Computed values

Formula, Symmetry, Case, Theory, Remark, Result
monoclinic ZrO2, -, "Se_O defect, charge +1, spin 1/2, on the O site with 3 Zr at a mean 2.09 Å, about C1 symmetry, nucleus: O with 4 Zr at 2.14 to 2.36 Å, 2.96 Å from the atom with the most spin", r2SCAN on HSE06 geometries, this charge is never the stable one, ¹⁷O quadrupole coupling constant -0.86 MHz; N↑ − N↓ in the atom's Voronoi cell 0.019 electrons
sapphire (Al2O3), -, "Ca_Al–C_Al complex, charge +1, spin 1/2, about C1 symmetry, nucleus: O with 2 Al at 1.80 to 1.83 Å and 1 Ca at 2.08 Å, with the most spin", r2SCAN on HSE06 geometries, "a lower, rearranged state exists", ¹⁷O quadrupole coupling constant -10.9 MHz; N↑ − N↓ in the atom's Voronoi cell 0.611 electrons
HfZrO4, No. 7, "O_i–W_Hf complex, polar orthorhombic phase, Hf and Zr in alternate (001) planes, charge +1, spin 1/2, about C1 symmetry, nucleus: O with 1 W at 2.04 Å, 2 Zr at 2.15 to 2.34 Å and 1 Hf at 2.49 Å, 2.57 Å from the atom with the most spin", r2SCAN on HSE06 geometries, this charge is never the stable one, ¹⁷O quadrupole coupling constant -2.81 MHz; N↑ − N↓ in the atom's Voronoi cell 0.015 electrons
rutile TiO2, No. 136, "Re_Ti defect, charge 0, spin 3/2, about D2h symmetry, nucleus: O with 2 Ti at 1.95 Å and 1 Re at 2.00 Å, 2.0 Å from the atom with the most spin, mean of 2 alike", r2SCAN on HSE06 geometries, -, ¹⁷O quadrupole coupling constant -2.65 MHz; N↑ − N↓ in the atom's Voronoi cell 0.072 electrons
monoclinic HfO2, No. 14, "Ta_Hf–Ba_Hf complex, charge -2, spin 1/2, about C1 symmetry, nucleus: O with 1 Ta at 2.06 Å and 2 Hf at 2.08 to 2.14 Å, 2.06 Å from the atom with the most spin", r2SCAN on HSE06 geometries, -, ¹⁷O quadrupole coupling constant 1.86 MHz; N↑ − N↓ in the atom's Voronoi cell 0.036 electrons
MgO, -, "S_O defect, charge +1, spin 1/2, about D2h symmetry, nucleus: O with 6 Mg at 2.08 to 2.11 Å, 5.93 Å from the atom with the most spin, mean of 2 alike", r2SCAN on HSE06 geometries, -, ¹⁷O quadrupole coupling constant -0.38 MHz; N↑ − N↓ in the atom's Voronoi cell 0.014 electrons
HfSiO4, I41/amd, "Ti on Hf's site next to a vacancy of O, charge -1, spin 1/2, about Cs symmetry, nucleus: O with 1 Si at 1.61 Å, 1 Ti at 2.13 Å and 1 Hf at 2.20 Å, 2.13 Å from the atom with the most spin, mean of 2 alike", hybrid DFT (HSE06), "the sign means little, as η is near 1", ¹⁷O quadrupole coupling constant 2.99 MHz; asymmetry parameter of the electric-field-gradient (EFG) tensor 0.92
ZnO, -, "Ir_Zn defect, charge +2, spin 1/2, about Cs symmetry, nucleus: O with 4 Zn at 1.94 to 1.98 Å, 3.93 Å from the atom with the most spin", r2SCAN on HSE06 geometries, sensitive to the k-mesh, ¹⁷O quadrupole coupling constant 0.30 MHz; N↑ − N↓ in the atom's Voronoi cell 0.007 electrons
cubic Y2O3, -, "Si_Y defect, charge 0, spin 1/2, on the Y site with 6 O at a mean 2.28 Å, about C1 symmetry, nucleus: O with 1 Si at 1.66 Å and 3 Y at 2.52 to 2.75 Å, 2.65 Å from the atom with the most spin", r2SCAN on HSE06 geometries, this charge is never the stable one, ¹⁷O quadrupole coupling constant -3.94 MHz; N↑ − N↓ in the atom's Voronoi cell 0.050 electrons
ZrSiO4, No. 141, "Va_O defect, charge +1, spin 1/2, about Cs symmetry, nucleus: O with 1 Si at 1.66 Å and 2 Zr at 2.16 to 2.27 Å, 3.92 Å from the atom with the most spin", PBEsol on HSE06 geometries, "this charge is never the stable one; the sign means little, as η is near 1", ¹⁷O quadrupole coupling constant 3.28 MHz
monoclinic Ga2O3, -, "Zr_Ga–Fe_Ga complex, charge +1, spin 5/2, on the Ga site with 6 O at a mean 2.00 Å and the Ga site with 6 O at a mean 2.00 Å, about C1 symmetry, nucleus: O with 3 Ga at 1.87 to 2.10 Å and 1 Fe at 2.05 Å, 2.05 Å from the atom with the most spin", r2SCAN on HSE06 geometries, -, ¹⁷O quadrupole coupling constant -2.49 MHz; N↑ − N↓ in the atom's Voronoi cell 0.099 electrons